Computed values

[r²SCAN+rVV10] fluorine-terminated rutile SnO2(110) at 9.3 F nm⁻², ligand transfer F* + Si(CH3)4 → CH3* + SiF(CH3)3, which hands CH3 to a top Sn atom (originally bonded to 5 O and 1 F), periodic surface cell, 1.29 nm² in area (remark: sensitive to the slab's thickness): Bader charge of the reacting F atom at the transition state = -0.78 e, Bader charge of the reacting Si atom at the transition state = 2.84 e, Bader charge of the reacting C atom at the transition state = -0.45 e